Calculated properties

Calculations on Cs5HBr3F in Cm with hybrid DFT (HSE06) (remark: doubtful: it includes the strain energy of another functional's geometry) yield a formation energy of -1.7 eV/atom.
With r²SCAN+SOC, we obtain for WNb$_{2}$Al in #123 a computed bandgap of 0.0 eV.